First-principles data

1. a-SiO2 functionalized with OH at 4.1 groups/nm², C atom (in a molecule with no bond to the surface; bonded to 3 H and N; one of 2 alike) of intact adsorbed HNMe2, coverage = 0.69/nm2: PBEsol ΔSCF on r2SCAN+rVV10 geometries (remark: its lab check passed, but had no case like this; one small patch, and a learned potential made the glass; the surface is metastable, as it has a lower form; at best metastable, as a reacted form is lower) C 1s core ionization energy (relative to the vacuum level of the surface with no adsorbate, calibrated using one experimental peak) 291.39 eV
2. (2×2)-O/Ru(0001) (0.25 ML, hcp hollow), C atom (bonded to 3 H and N; C-N 1.42 Å; one of 2 alike) of intact adsorbed ZrCp(NMe2)3, coverage = 0.99/nm2: RPBE ΔSCF on r2SCAN+rVV10 geometries (remark: its lab check passed, but had no case like this) C 1s XPS peak position on a Fermi-referenced binding-energy scale calibrated with one measured line 285.01 eV
3. hydroxylated monoclinic HfO2(-111), with 2.3 terminal OH and 2.3 bridging OH per nm², C atom (bonded to 2 C and N) of intact adsorbed aniline, coverage 0.76 per nm²: HSE06 ΔSCF on r2SCAN+rVV10 geometries (remark: its lab check passed, but had no case like this) C 1s core ionization energy (relative to the vacuum level of the surface with no adsorbate, calibrated using one experimental peak) 291.18 eV